DFT results

At the rev-vdW-DF2 level, Bi$_{2}$S$_{2}$Se (R$\bar{3}$m) shows a directional harmonic mean hole mass ⟨1/m$_{h}$*⟩⁻¹ of 0.405 m_e, a polycrystalline shear modulus in the Voigt-Reuss-Hill approximation of 21.40 GPa, an E$_{Hill}$ of 53.32 GPa, a second-order elastic constant C$_{11}$ of 86.51 GPa and a second-order elastic constant C$_{12}$ of 26.12 GPa.
At the r2SCAN level, a 2D slab of WMoO$_{6}$ shows a directional harmonic mean hole mass ⟨1/m$_{h}$*⟩⁻¹ of 1.169 m_e.
At the r2SCAN+D3(BJ) level, Na$_{2}$Se$_{5}$ (C2/m) shows a directional harmonic mean hole mass ⟨1/m$_{h}$*⟩⁻¹ of 0.382 m_e.
According to HISS, LaNiO$_{6}$Cl (P312) (remark: not the ground state; doubtful) has a directional harmonic mean hole mass ⟨1/m$_{h}$*⟩⁻¹ of 5.127 m_e.
According to PBEsol, TiSnPt$_{2}$S$_{8}$ (C2/m) (uniaxial strain ε = +0.8% along [001]) (remark: doubtful) has a directional harmonic mean hole mass ⟨1/m$_{h}$*⟩⁻¹ of 0.606 m_e.
According to GLLB-SC, N2O (Pnma) (at 4 GPa) (remark: doubtful) has a directional harmonic mean hole mass ⟨1/m$_{h}$*⟩⁻¹ of 3.936 m_e.
At the r2SCAN level, ZnSnAsP (I2$_{1}$2$_{1}$2$_{1}$) (uniaxial strain ε = +2.4% along [100]) shows a directional harmonic mean hole mass ⟨1/m$_{h}$*⟩⁻¹ of 0.120 m_e, a strain energy per atom of 2.930 meV/atom and a stress along the uniaxial loading direction (positive for tension) of 1.706 GPa.
According to LDA, PbGe3O8 (C2/m) (on the lattice of SnGe3O8) has a directional harmonic mean hole mass ⟨1/m$_{h}$*⟩⁻¹ of 1.407 m_e.
At the rVV10 level, C$_{10}$H$_{6}$Tl$_{2}$F$_{4}$N$_{4}$ (C2/m) (remark: doubtful) shows a directional harmonic mean hole mass ⟨1/m$_{h}$*⟩⁻¹ of 2.449 m_e.
At the r2SCAN level, LiSeAsS (Cm) (remark: doubtful) shows a directional harmonic mean hole mass ⟨1/m$_{h}$*⟩⁻¹ of 0.336 m_e.
According to GLLB-SC, MgHg2Zn3Te6 (Pmm2) (at 2 GPa) has a directional harmonic mean hole mass ⟨1/m$_{h}$*⟩⁻¹ of 0.216 m_e.
According to r2SCAN, Ga3AlPSb3 (Pmm2) has a directional harmonic mean hole mass ⟨1/m$_{h}$*⟩⁻¹ of 0.116 m_e.